Calculated properties

formula; space group; system; functional; formation energy [eV atom⁻¹]
Ba2Ir2CdIn3; Cm; -; r2SCAN; -0.44
Sr2LaVO6; Cmc21; -; r2SCAN; -3.25
NbSeBr; P-4m2; -; r²SCAN+rVV10; -1.08
Li2PS3; P-31m; -; r2SCAN; -1.02
Tl2CdCl4; P4/mmm; -; r²SCAN+rVV10; -1.19
Rb3TiS3Br; P21; without spin polarization; r²SCAN+rVV10; -1.63
Li2BaSrP2; P-3m1; -; r2SCAN; -1.13
BaB2O4; R-3c; -; r2SCAN; -2.90
LiReSn4; I4/mcm; -; r2SCAN; 0.02
Mn2OCl2; Fddd; -; r²SCAN+U; -1.71
RbNbF3; Pm-3m; -; r2SCAN; -2.61
CoBe3; Pm-3n; -; r2SCAN; 0.06
Ba2Mn2GeAs3; Pm; -; r2SCAN; -0.88
Cr2Ir3; P-3m1; -; r2SCAN; -0.16
Mg3Fe2O4(OH)4; P-3m1; -; r²SCAN+rVV10; -1.95
Sr2AsH; R-3m; -; PBE; -0.80
ThVO4F; Pnma; -; r2SCAN; -3.44
Pd7Sb; Fm-3m; -; r2SCAN; -0.23
SrThZn4Si4; P4/mmm; -; r²SCAN+rVV10; -0.35
Ni2As; P4/nmm; -; r2SCAN; -0.21
CONCl; P21; -; r²SCAN+D4; -0.10
ZrTi2AuN; P4/mmm; -; r2SCAN; -1.12
SrGdCrO4; C2/m; -; r2SCAN; -3.11
Rb2LiEuCl6; Fm-3m; -; r2SCAN; -2.25